Simulation summary

With HSE06+D3, we obtain for CsSbO3 (space group R-3, No. 148) a theoretical band gap of 4.57 eV.